Simulation summary

TASK on r2SCAN geometries run on α-Ga2O3 (R-3c) doped with Sb on 1.56% of the Ga sites (6.5×10²⁰ cm⁻³), regularly spaced neutral dopants, constrained to the pristine r2SCAN cell, no SO coupling (remark: not checked against measurements) finished: computed Sb s gap-level centroid, E − E_VBM = 2.82 eV, computed bottom of the Sb s level in the gap, above the valence band edge = 2.77 eV, computed upper limit of the Sb s impurity level in the bandgap, referenced to the VBM = 2.83 eV, filling of the Sb s level in the gap = 100 %, Sb-projected weight of the Sb s-derived gap state = 35 %
TASK on r2SCAN geometries run on InGaZnO4 (R3m) containing 3.1×10²¹ cm⁻³ of Sb_Zn defects (25% of Zn sites), crystal with distinct Ga and Zn layers, neutral supercell doping, frozen undoped r2SCAN lattice, site point group 1, scalar-relativistic (no SOC) (remark: not checked against measurements; the host is distorted throughout the cell; another form is close in energy, and other methods may prefer it; its carriers are neither clearly free nor bound; the valence band edge is ill-defined) finished: computed Sb s gap-level centroid, E − E_VBM = 0.940 eV, computed bottom of the Sb s level in the gap, above the valence band edge = 0.72 eV, computed upper limit of the Sb s impurity level in the bandgap, referenced to the VBM = 1.10 eV, filling of the Sb s level in the gap = 100 %, Sb-projected weight of the Sb s-derived gap state = 28 %